First-principles data

Formula  Symmetry  Case  Functional  Remark  Result
tetragonal Sc2Zn  No. 139  -  HSE06  -  DOS within ~0.2 eV of EF 0.671 states/eV per atom; mean Fermi velocity ⟨vF⟩ 2.981 10⁵ m/s
β-mercury tetraborate  -  substitutional Al impurity at the B site (site 2 of 2), sublattice concentration 1/16  r²SCAN+SOC  doubtful: the cell isn't fully relaxed  computed widest DOS gap near the Fermi level EF 3.739 eV; computed energy gap between occupied and unoccupied states 2.296 eV
CaY3Zr2N6  C2/m  (100) surface, 14.2 Å film  r2SCAN  -  DOS within ~0.2 eV of EF 0.118 states/eV per atom
tetragonal TiTaWRu  No. 99  (110) surface, 4.4 Å thick film  PBEsol  -  DOS within ~0.2 eV of EF 1.234 states/eV per atom